First-principles data

Calculations on GaAlPAs in Pmc2$_{1}$, no. 26 (sheared by +2.4% between the [001] and [010] axes) with HSE06@PBE yield a calculated E$_{gap}$ of 1.79 eV. With HSE06, we obtain for Sr$_{4}$As$_{2}$O in I4/mmm, no. 139 (lattice parameters set to Ba$_{4}$As$_{2}$O values) a calculated E$_{gap}$ of 1.44 eV. With HSE06, we obtain for Rb$_{2}$SbNbO$_{6}$ in Fm$\bar{3}$m, no. 225 a calculated E$_{gap}$ of 3.49 eV. With vdW-DF-cx, we obtain for an ultrathin sheet of ordered W$_{0.5}$Mo$_{0.5}$Te$_{2}$ (uniaxially strained by +6% along a shortest lattice vector) a calculated E$_{gap}$ of 0.84 eV. With HSE06@PBE, we obtain for ZrPtS4 in P-3m1 a calculated E$_{gap}$ of 1.21 eV. With HSE06@PBE, we obtain for AgSe in Pnma, no. 62 a calculated E$_{gap}$ of 1.00 eV. Calculations on GeSi$_{5}$ in P3m1, no. 156 with rSCAN yield a calculated E$_{gap}$ of 0.73 eV. With PBEsol, we obtain for NbZrSr$_{2}$O$_{6}$ in Pmm2, no. 25 (lattice parameters set to Sr$_{2}$ZrPbO$_{6}$ values) a calculated E$_{gap}$ of 0.00 eV.